Calculated properties

With MACE-MPA-0 (machine-learned potential), we obtain for a neutral germanium vacancy (site 7 of 8) in Ge2Sn (space group P3m1) (36-atom cell, Sn-rich growth conditions) an energy of formation of 2.26 eV.

Calculations on a neutral Al interstitial in InGaAlSb3 (space group Imm2) (under +2% of biaxial strain in the (100) plane ({100} on the underlying tetragonal axes), 30-atom cell, from the pure elements) with PBEsol (remark: doubtful) yield an energy of formation of 1.64 eV.

With PBEsol, we obtain for a neutral silicon vacancy in cobalt zirconium silicide Co2ZrSi2 (space group I4/mmm) (25-atom simulation cell, with respect to the elemental phases) an energy of formation of 3.89 eV.

Calculations on a neutral P vacancy in Al2PSb (space group P-4m2) (32-atom cell, from the pure elements) with PBE yield an energy of formation of 3.69 eV.

With PBEsol, we obtain for a neutral niobium vacancy in tantalum niobium nitride TaNb2N3 (space group R32) (referenced to the elemental phases, 24 atoms per supercell, biaxial ε∥ = -1% in (0001)) an energy of formation of 3.91 eV.

Calculations on a neutral aluminum-on-gallium antisite (site 4 of 5) in Ga5AlN4P2 (space group P3m1) (36-atom simulation cell, with respect to the elemental phases) with PW91 (remark: doubtful: it includes the strain energy of another functional's geometry) yield an energy of formation of -1.74 eV.

With PBEsol, we obtain for a neutral tin self-interstitial in stannite copper cadmium tin sulfide (space group I-42m) (32-atom simulation cell, with respect to the elemental phases) an energy of formation of 2.20 eV.

With PBEsol, we obtain for a neutral magnesium-on-zinc antisite (next to 1 S and 3 Se) in Mg2Zn2S3Se (space group P3m1) (32-atom simulation cell, with respect to the elemental phases) an energy of formation of -0.99 eV.